{"compound": "rhombohedral CdPbTe₂", "space_group": "R3̄m, #166", "system": "neutral Pb(Te), simulation box of 28 atoms", "method": "DFT (PBEsol)", "mean density of states in a window of roughly ±0.4 eV centred on E_F [states/eV per atom]": 0.274}
{"compound": "hexagonal MnB₂", "space_group": "P6/mmm, #191", "system": "neutral V(Mn), simulation box of 24 atoms", "method": "DFT (PBE)", "mean density of states in a window of roughly ±0.4 eV centred on E_F [states/eV per atom]": 0.307, "electron spin polarization in an energy window around E_F [%]": 18.84, "net magnetic moment of the simulation cell (spin only) [μB]": 3.799, "largest local spin magnetic moment μ_spin [μB]": 2.322}
{"compound": "Ag2CuSn", "space_group": "Pmm2", "method": "PW91", "mean density of states in a window of roughly ±0.4 eV centred on E_F [states/eV per atom]": 0.270}
{"compound": "ScNbAl2Sb2", "space_group": "Pm", "method": "DFT (PBE)", "mean density of states in a window of roughly ±0.4 eV centred on E_F [states/eV per atom]": 0.401}
{"compound": "tetragonal Al₂Ru₂LaB", "space_group": "P4/mmm, #123", "method": "DFT (PBE)", "mean density of states in a window of roughly ±0.4 eV centred on E_F [states/eV per atom]": 0.417}
{"compound": "tetragonal ordered Hf₀.₇₅Zr₀.₂₅N", "space_group": "P4/mmm, #123", "method": "LAK", "mean density of states in a window of roughly ±0.4 eV centred on E_F [states/eV per atom]": 0.302}
{"compound": "orthorhombic Ni₂Pd₃PtSi₃", "space_group": "Amm2, #38", "method": "DFT (PBEsol)", "mean density of states in a window of roughly ±0.4 eV centred on E_F [states/eV per atom]": 0.225}
{"compound": "tetragonal Pt₃W", "space_group": "I4/mmm, #139", "system": "Re(W), with 20% rhenium", "method": "PW91", "mean density of states in a window of roughly ±0.4 eV centred on E_F [states/eV per atom]": 0.710}
{"compound": "dyscrasite (Ag₃Sb)", "space_group": "Pmm2, #25", "system": "Cd(Ag) (site 3 of 3), 1 in every 24 substituted", "method": "DFT (PBEsol)", "mean density of states in a window of roughly ±0.4 eV centred on E_F [states/eV per atom]": 0.275}
{"compound": "orthorhombic Pt₅Er", "space_group": "Cmmm, #65", "method": "DFT (r2SCAN)", "mean density of states in a window of roughly ±0.4 eV centred on E_F [states/eV per atom]": 0.895, "electron spin polarization in an energy window around E_F [%]": -31.12, "largest local spin magnetic moment μ_spin [μB]": 2.726}
{"compound": "WN", "space_group": "P63/mmc", "system": "(10-10) surface, 4.9 Å film", "method": "DFT (PBE)", "mean density of states in a window of roughly ±0.4 eV centred on E_F [states/eV per atom]": 0.445}
{"compound": "cubic Nb₂SrBaO₆", "space_group": "Fm3̄m, #225", "system": "neutral Baᵢ, simulation box of 30 atoms", "method": "DFT (PBE)", "mean density of states in a window of roughly ±0.4 eV centred on E_F [states/eV per atom]": 0.274}